Simulation summary

Compound; Symmetry; Functional; Net moment [μB/atom]
cesium molybdenum chloride (Cs2MoCl6); #225; DFT-LDA; 0.22